Calculated properties

formula  symmetry  method  remark  result
Ca2IrH5  I4mm  r2SCAN with spin–orbit coupling  -  r2SCAN gap with the coupling 1.04 eV
Cu3Ag  C2/m  r2SCAN  -  volume 12.9 Å³ per atom
IrRhMg2  Fm-3m, no. 225  r2SCAN  -  states at the Fermi level 0.56 per eV per atom
Ga2In5Mg  I4/mmm, no. 139  r2SCAN  elastically unstable  density 6.43 g/cm³
PdLa7Cl12  P-1, no. 2  r2SCAN+rVV10  -  nearest neighbours (La–Pd) 2.65 Å; nearest neighbours (La–Cl) 2.82 Å
Zn2NiNb  P4/mmm, no. 123  r2SCAN  -  unscreened plasma energy of free electrons 5.57 eV; least unscreened plasma energy over polarisations 5.11 eV; lowest plasmon 17.04 eV; sunlight absorbed by an opaque piece 40 %; daylight through a 10 nm film 29 %; width of hyperbolic range 0.00 eV
Pt3Pd12Cr  P4/mmm, no. 123  r2SCAN  -  states at the Fermi level 1.34 per eV per atom
Pt3Fe  C2/m, no. 12  r2SCAN  -  states at Fermi level with spin-orbit coupling 0.81 per eV per atom; cohesive energy with spin-orbit coupling 5.21 eV/atom
CrRbP2O5S2  C2, no. 5  r2SCAN  -  electron mass (at 8° from c) 4.2 m_e; electron mass (along b) 13 m_e; electron mass (at 8° from the normal to the bc plane) 37 m_e
RhFe2Cr  I-4m2, no. 119  r2SCAN  -  volume 13.0 Å³ per atom
ScCo2RhC  P4/mmm  r2SCAN  -  colour CIELAB (L*) 76; colour CIELAB (a*) 0.00; colour CIELAB (b*) 0.00; colour CIELAB (C*) 0.00
Y3CoGe2  Pnma  r2SCAN  -  nearest neighbours (Co–Ge) 2.46 Å; nearest neighbours (Y–Co) 2.80 Å